Within rev-vdW-DF2, Ti–F bond scission of TiF* to Ti* + F* over the Al termination of Al3Ti(110) is found to have a titanium-fluorine distance in the activated complex (bond being broken) of 3.08 Å, an abs(ν_imag) at the TS, rigid slab of 156 cm-1, a transition-state net Bader charge of the adsorbate of -0.41 e and a zero-point energy correction to the forward activation energy of -0.02 eV.
Within rev-vdW-DF2, the reaction TiF2* → TiF* + F* on Si-terminated C49-TiSi2(021) (axes a < c < b) is found to have a titanium-fluorine distance in the activated complex (bond being broken) of 1.95 Å, an abs(ν_imag) at the TS, rigid slab of 115 cm-1, a transition-state net Bader charge of the adsorbate of 0.24 e and a zero-point energy correction to the forward activation energy of -0.03 eV.